According to DFT-PBE, Si substituting for Al in InAlP2 [P-4m2] (1 in 8) has an a of 4.032 Å, a lattice parameter c of 5.751 Å, a mean dopant–neighbour distance over the 4 closest atoms of 2.329 Å and a volume change per atom of -0.201 %.
According to DFT (LDA), FeLiSTe [P3m1] has an a of 3.530 Å, a lattice parameter c of 6.906 Å, a density ρ of 4.957 g/cm³, a mean NN distance of 2.223 Å and an average distance from Te to its 4 nearest neighbors of 2.622 Å.